DFT results

## an extra Ru atom in amorphous CaMgSi2O6, mean over cells' lowest sites
DD-PBE0 on r²SCAN geometries results
remark: not checked against measurements; a learned potential made the glass
E(+4/+3) - E_VBM: 2.03 eV
E(+3/+2) - E_VBM: 3.29 eV
E(+2/+1) - E_VBM: 5.01 eV
E(+1/0) - E_VBM: 5.04 eV
E(0/-1) - E_VBM: 5.36 eV

## amorphous In-Zn oxide (In:Zn = 1:3), O atom (of a hydroxyl; neighbours In at 2.10 Å (which has 6 O), In at 2.20 Å (5 O), In at 2.32 Å (6 O); H at 0.973 Å; 0.97 Å from the defect) at interstitial H (charge +1; as a hydroxyl; nearest metals Zn at 2.3 Å, In at 2.5 Å, In at 2.5 Å, In at 2.7 Å and In at 2.8 Å)
LAK ΔSCF on r²SCAN geometries results
remark: a learned potential made the glass; without the cell's charged background, about 0.2 eV higher per unit of positive charge
oxygen 1s core-level binding energy minus its mean value in the film without defects: 2.02 eV

## In substituting for Si near the a-SiO2/a-InGaZnO4 interface, a-SiO2 side, 0.2 Å from interface 1, site with 4 O nearest neighbors
TASK results
remark: one site in one model; the same calculation in HSE06 missed its lab check
ε(0/-1) − E_VBM, a-InGaZnO4: 0.20 eV

## hydroxylated hexagonal La2O3(0001) at a coverage of 10.0 OH per nm², reaction OH* + N2H4 → NHNH2* + H2O (surface group's replacement), periodic surface cell, 1.20 nm²
r²SCAN+rVV10 results
remark: the saddle may be that of another motion
d(H–O) at the TS (bond formed): 1.05 angstrom
d(La–N) at the TS (bond formed): 2.59 angstrom
d(N–H) at the TS (bond cleaved): 1.58 angstrom
R(La-O) in the transition-state geometry, shorter of the two bonds broken: 2.82 angstrom
TS bond length of the longer of the two La–O bonds that are cleaved: 4.54 angstrom
lower bound on ν‡ (imaginary mode, absolute value): 36 cm^-1